Calculated properties

Calculations on Ba4H7 [P63/mmc] with DFT-r2SCAN (remark: the magnetic order is undecided) yield a net magnetization of 0.09 Bohr magnetons per atom.
Calculations on YCo3Ti2N4 [Amm2] with DFT-r2SCAN (remark: the magnetic order is undecided) yield a net magnetization of 0.61 Bohr magnetons per atom.
Calculations on CuMnRh$_{2}$O$_{5}$ [P-6m2] with r2SCAN+U (remark: the magnetic order is undecided) yield a net magnetization of 0.00 Bohr magnetons per atom.
Calculations on Ag$_{3}$VO$_{4}$ [I-42m] with DFT-r2SCAN yield a net magnetization of 0.00 Bohr magnetons per atom.
With optB86b-vdW, we obtain for Co$_{2}$Zn$_{3}$ [I4/mmm] (remark: the magnetic order is undecided) a net magnetization of 0.00 Bohr magnetons per atom.
With DFT-r2SCAN, we obtain for BaTi$_{3}$Ga$_{5}$ [Pmm2] a net magnetization of 0.00 Bohr magnetons per atom.
With DFT-r2SCAN, we obtain for Ni$_{2}$Pt$_{3}$ [P-3m1] a net magnetization of 0.00 Bohr magnetons per atom.
Calculations on Pt2Au2IrO5 [Pmn21] with DFT-r2SCAN (remark: the magnetic order is undecided) yield a net magnetization of 0.00 Bohr magnetons per atom.